DFT results

cubic hafnium oxide [Fm-3m, #225] was studied in LDA, where its energy relative to the P21/c structure equals 55.30 meV/atom.
ZrSe2 (zirconium diselenide) [I4_1/amd, #141] was studied in LDA (remark: doubtful: it includes the strain energy of another functional's geometry), where its energy relative to the P21/c structure equals 89.44 meV/atom.